Computed values

formula	symmetry	system	method	remark	top zone-centre optical mode [1/cm]
Sb4AlP4As	I-4m2	-	HSE06	without LO-TO splitting	425
TaMo2N	C2/m	on the lattice of TaV2N	r2SCAN	without LO-TO splitting	841